Calculated properties

With rev-vdW-DF2//r²SCAN+rVV10, we obtain for the reaction O-W(NtBu)2(NMe2)* + H2O + H2O → O-W(NtBu)2(OH)* + HNMe2 + H2O (co-reactant's ligand exchange; following O-H* + W(NtBu)2(NMe2)2 → O-W(NtBu)2(NMe2)* + HNMe2; the grafted W is bonded to one O of the surface) on SiO2(101) (α-cristobalite, 4.9 single silanols/nm²) (cell area 1.63 nm²) (remark: not checked against measurements) a coadsorption energy of the two molecules before reaction (negative when bound) of -0.55 eV, an E_rxn (non-interacting reactants to non-interacting products) of 0.16 eV, an E(separated products) − E(separated reactants) at the best site found of 0.04 eV, a reaction energy from isolated reactants to adsorbed products (before desorption) of -1.26 eV and a desorption energy of both gaseous products of 1.41 eV.
Calculations on the etch step (*N)2(*NH)SiF + HF(g) + NH3(g) → (*N)2SiF2···*NH2 + NH3(g) (HF adding across the Si-N back bond (to *NH), with NH3 as the proton's relay) on a-Si3N4 (4.3 F nm⁻², 4.3 NH nm⁻²) (at the Si initially bonded to F (1.59 Å) and three N (1.69, 1.80 and 1.84 Å), 1.16 nm² cell) with RPBE//r²SCAN+rVV10 (remark: not checked against measurements; one patch of a glass that a learned potential made; one site of one small amorphous model; the surface is metastable, as it has a lower form) yield a coadsorption energy E_coads of both reactant molecules (negative = bound) of -0.76 eV.
Calculations on the etch step (*NH)2(*O)Si(OH) + HF(g) + H2O(g) → (*NH)2SiF(OH) + *OH + H2O(g) (HF breaking the Si-O back bond, with H2O as the proton's relay) on amorphous Si2N2O with 1.7 NH2, 3.4 OH and 3.4 NH per nm² (at the Si that starts bonded to O at 1.62, O at 1.66, N at 1.70 and N at 1.73 Å, whose 1.66 Å bond breaks, 1.18 nm² cell) with rev-vdW-DF2//r²SCAN+rVV10 (remark: not checked against measurements; one patch of a glass that a learned potential made; one site of one small amorphous model; the surface is metastable, as it has a lower form) yield a coadsorption energy E_coads of both reactant molecules (negative = bound) of -1.55 eV.
Calculations on the etch step (*Si)2(*SiH)Si(NH2) + H2O(g) + H2O(g) → (*Si)2Si(NH2)(OH) + *SiH2 + H2O(g) (H2O breaking the Si-Si dimer bond, with a second H2O as the proton's relay) on (NH2 + H)/Si(100)-(2×1) (one pair on each dimer, every NH2 on the same side of the row) (cell area 1.18 nm²) with rev-vdW-DF2//r²SCAN+rVV10 (remark: not checked against measurements) yield a coadsorption energy E_coads of both reactant molecules (negative = bound) of -1.10 eV, an E_rxn (non-interacting products minus non-interacting reactants) of -0.90 eV, a reaction energy from separated reactants to adsorbed products of -1.35 eV and an energy required to desorb the volatile reaction product of 0.45 eV.